DFT results

Task: estimate the TASK result for Au₂N₂C₂SO [Pm, #6] ((001) biaxial strain, ε = +2%).
Answer: calculated Eg (direct) 2.953 eV

Task: estimate the DFT (LDA) result for ordered GeS₀.₂Se₀.₂Te₀.₆ [Cm, #8] ((001) biaxial strain, ε = +1%).
Answer: calculated Eg (direct) 0.487 eV

Q: What does ωB97X give for Al2CTe [I-42d]?
A: The calculated Eg (direct) is 5.740 eV.

Task: estimate the DSH result for Al2NP [P-4m2].
Answer: calculated Eg (direct) 2.760 eV

Task: estimate the MN12-SX result for the Sr-Mg-Bi compound SrMg₂Bi₂ [I4/mmm, #139] ((001) biaxial strain, ε = +1%).
Answer: calculated Eg (direct) 0.820 eV

Q: What does DFT-r2SCAN give for ordered Sc₀.₃₇₅In₀.₃₇₅Al₀.₂₅N [P2/m, #10] (uniaxial strain ∥ [010]: -3%)?
A: The calculated Eg (direct) is 2.670 eV.

Q: What does LDA+SOC give for InGa₅P₆ (indium gallium phosphide) [R3, #146]?
A: The calculated Eg (direct) is 1.072 eV.

Q: What does DFT-HSE06 give for Ti₄S₇O [P1, #1]?
A: The calculated Eg (direct) is 0.948 eV.

When AlAs (F-43m) is measured, the smallest direct gap is 3.13 eV (Γ point).
Q: What does DFT-HSE06 give for cubic aluminium arsenide?
A: The calculated Eg (direct) is 2.893 eV.

Q: What does HSEsol+SOC give for ordered In₀.₆₂₅Al₀.₃₇₅As [R3m, #160] (keeping the In₅Al₃P₈ lattice)?
A: The calculated Eg (direct) is 1.428 eV.

In the lab, unstrained MgSiO3 (enstatite, Pbca) shows a band gap of 8.8 eV (300 K, normal-incidence specular reflectance).
Task: estimate the M06 result for akimotoite (magnesium metasilicate) [R3̄, #148] (uniaxial strain ∥ [11̄00]: -1.5%).
Answer: calculated Eg (direct) 9.402 eV

Q: What does DFT-HSE06 give for the Ba-Sr-Ag-Bi compound BaSrAgBi [F4̄3m, #216] ((111) biaxial strain, ε = +1.5%)?
A: The calculated Eg (direct) is 0.578 eV, the strain energy per atom is 2.726 meV per atom and the mean biaxial stress (tension positive) is 0.810 GPa.

Task: estimate the SOGGA result for ordered Hg₀.₂Zn₀.₈S₀.₂Se₀.₈ [R3m, #160].
Answer: calculated Eg (direct) 0.227 eV

Task: estimate the DFT-PBEsol result for CdGaSbSe [R3m, #160] (remark: doubtful: the gap is so narrow that the bands may be crossed or inverted).
Answer: calculated Eg (direct) 0.105 eV

Q: What does r²SCAN+SOC give for BaAg₂SiS₂Te₂ [C2, #5]?
A: The calculated Eg (direct) is 1.090 eV.

Q: What does r²SCAN+D3(BJ) give for AgF₂H [P6₃/mmc, #194] (+1.5% shear, axes [11̄00] and [0001])?
A: The calculated Eg (direct) is 1.998 eV.